DFT results

Sb₃O₄F (P2₁/c), free carriers (electrons) | HSE06 with spin–orbit coupling | Seebeck coefficient α for a doping density of 1e+18/cm³ at 600 K: -663 μV/K | Seebeck coefficient α for a doping density of 1e+19/cm³ at 600 K: -464 μV/K | Seebeck coefficient α for a doping density of 1e+20/cm³ at 600 K: -268 μV/K | Seebeck coefficient α for a doping density of 1e+21/cm³ at 600 K: -104 μV/K
Sr₆GeO₈ (Fm3̄m), p-type carriers | r²SCAN with spin–orbit coupling | Seebeck coefficient α for a doping density of 1e+18/cm³ at 600 K: 776 μV/K | Seebeck coefficient α for a doping density of 1e+19/cm³ at 600 K: 578 μV/K | Seebeck coefficient α for a doping density of 1e+20/cm³ at 600 K: 380 μV/K | Seebeck coefficient α for a doping density of 1e+21/cm³ at 600 K: 182 μV/K
Ca₁₁Al₁₄O₃₂ (C2), p-type carriers | HSE06 with spin–orbit coupling (remark: The holes are so heavy that they may hop rather than move in bands, which the calculation assumes) | Seebeck coefficient α for a doping density of 1e+18/cm³ at 600 K: 737 μV/K | Seebeck coefficient α for a doping density of 1e+19/cm³ at 600 K: 539 μV/K | Seebeck coefficient α for a doping density of 1e+20/cm³ at 600 K: 339 μV/K | Seebeck coefficient α for a doping density of 1e+21/cm³ at 600 K: 129 μV/K
In(NO₃)₃ (Cc), p-type carriers | r²SCAN with spin–orbit coupling (remark: The holes are so heavy that they may hop rather than move in bands, which the calculation assumes) | Seebeck coefficient α for a doping density of 1e+18/cm³ at 600 K: 757 μV/K | Seebeck coefficient α for a doping density of 1e+19/cm³ at 600 K: 558 μV/K | Seebeck coefficient α for a doping density of 1e+20/cm³ at 600 K: 359 μV/K | Seebeck coefficient α for a doping density of 1e+21/cm³ at 600 K: 150 μV/K
MgZn3Se4 (I-42m), holes | HSE06 with spin–orbit coupling | Seebeck coefficient α for a doping density of 1e+18/cm³ at 600 K: 621 μV/K | Seebeck coefficient α for a doping density of 1e+19/cm³ at 600 K: 423 μV/K | Seebeck coefficient α for a doping density of 1e+20/cm³ at 600 K: 234 μV/K | Seebeck coefficient α for a doping density of 1e+21/cm³ at 600 K: 94 μV/K
GeS (P4/nmm), p-type carriers | r²SCAN with spin–orbit coupling (remark: The undoped crystal's own electrons and holes change the coefficient by 10 μV/K or more up to 10¹⁸ per cm³ at 900 K, and the second set's often at heavier doping and lower temperature too. Those values hang on the gap, and on giving electrons and holes the same relaxation time. r2SCAN usually makes a gap too narrow. HSE06 gives these bands a gap of 1.13 eV) | Seebeck coefficient α for a doping density of 1e+18/cm³ at 600 K: 552 μV/K | Seebeck coefficient α for a doping density of 1e+19/cm³ at 600 K: 359 μV/K | Seebeck coefficient α for a doping density of 1e+20/cm³ at 600 K: 198 μV/K | Seebeck coefficient α for a doping density of 1e+21/cm³ at 600 K: 81 μV/K
LiSrB₃S₆ (Cc), p-type carriers | r²SCAN with spin–orbit coupling | Seebeck coefficient α for a doping density of 1e+18/cm³ at 600 K: 715 μV/K | Seebeck coefficient α for a doping density of 1e+19/cm³ at 600 K: 517 μV/K | Seebeck coefficient α for a doping density of 1e+20/cm³ at 600 K: 318 μV/K | Seebeck coefficient α for a doping density of 1e+21/cm³ at 600 K: 119 μV/K
orthorhombic Sb₂S₃, p-type carriers | r²SCAN with spin–orbit coupling | Seebeck coefficient α for a doping density of 1e+18/cm³ at 600 K: 684 μV/K | Seebeck coefficient α for a doping density of 1e+19/cm³ at 600 K: 486 μV/K | Seebeck coefficient α for a doping density of 1e+20/cm³ at 600 K: 295 μV/K | Seebeck coefficient α for a doping density of 1e+21/cm³ at 600 K: 128 μV/K